Computed values

(111)-oriented CaF2-type cobalt disilicide surface, spin polarization neglected by r2SCAN → surface energy 1.67 J m-2
Bi2FeCrO6 (bismuth iron chromium oxide) (R3), (01-12) surface by r2SCAN → surface energy 0.75 J m-2